Computed values

r²SCAN on HSE06 geometries run on sapphire (Al2O3), carbon-on-oxygen substitution (C(O)), q = +3, S = 1/2, approximately C1 symmetry finished: combined contribution of all aluminum atoms to the net spin magnetisation = 0.10 electrons, combined contribution of all carbon atoms to the net spin magnetisation = 0.61 electrons, combined contribution of all oxygen atoms to the net spin magnetisation = 0.29 electrons
DD-PBE0 on HSE06 geometries run on AlN, oxygen-on-nitrogen substitution neighboring a vacant nitrogen site (O(N)–Va(N)), q = +1, S = 1/2, approximate Cs symmetry finished: combined contribution of all aluminum atoms to the net spin magnetisation = 0.70 electrons, combined contribution of all nitrogen atoms to the net spin magnetisation = 0.23 electrons, combined contribution of all oxygen atoms to the net spin magnetisation = 0.07 electrons